First-principles data

With DFT-r2SCAN, we obtain for Fe [Cmcm] a Re(ε) at 633 nm of -0.71 and an imaginary relative permittivity (2nk) at 633 nm of 20.

Calculations on V4O13As2 [P1, No. 1] with DFT-r2SCAN yield a 2p-projected electron count per O site in the occupied bands of 4.9 and a normalized first moment of the occupied O 2p projected density of states about the VBM of -4.41 eV.

Calculations on Ga2Cs2As2O [C2/m, No. 12] with r2SCAN+rVV10 yield an energy above the hull (EAH) of 5 meV per atom, a cohesive energy (E_coh) of 3.39 eV per atom and a ρ of 5.22 g/cc.

With r2SCAN+U, we obtain for LaTiP2O8 [C2, No. 5] a calculated electronic band gap of 2.26 eV.

Calculations on Bi2AuMg6 [P-62m, No. 189] with DFT-r2SCAN yield an average volume per atom of 23.4 Å³/atom.

Calculations on ZrAu3LiTe4 [P-43m, No. 215] with r2SCAN+rVV10 yield an average volume per atom of 28.5 Å³/atom.

With GW (G0W0 from r2SCAN), we obtain for PbSnTe2 [R3m] a calculated smallest direct band-gap energy Eg,dir of 1.33 eV, a quasiparticle renormalization factor Z at the VBM of 0.77 and a CBM quasiparticle weight Z of 0.78.

With DFT-r2SCAN, we obtain for PtAgB [R-3m] a plasma frequency of 3.56 eV, a Fermi velocity vF (rms) of 7.44 ×10⁵ m/s, a ρ0λ product of 34.8 ×10⁻¹⁶ Ω m², a minimum plasma energy ħω_p of 2.86 eV, a ħω_p (max) of 3.87 eV and a product of bulk resistivity and mean free path (ρ0λ) along the optimal axis of 30.9 ×10⁻¹⁶ Ω m².

With DFT-r2SCAN, we obtain for AuScAs2O7 [C2] an electron band mass of 0.54 m0.

With r2SCAN+rVV10, we obtain for Bi5ZnLa8 [I-4, No. 82] a net magnetization of 0.040 T and a Fermi-level spin polarization of 17 %.

With DFT-r2SCAN, we obtain for Y3C2Sb [P63/mmc, No. 194] a total magnetic moment per atom of 0.07 μB/atom.

Calculations on TlAu3Cs4 [Pmm2, No. 25] with DFT-r2SCAN yield a plasma frequency of 1.95 eV, a Fermi velocity vF (rms) of 4.16 ×10⁵ m/s, a ρ0λ product of 60.9 ×10⁻¹⁶ Ω m², a minimum plasma energy ħω_p of 0.48 eV, a ħω_p (max) of 2.65 eV and a product of bulk resistivity and mean free path (ρ0λ) along the optimal axis of 35.2 ×10⁻¹⁶ Ω m².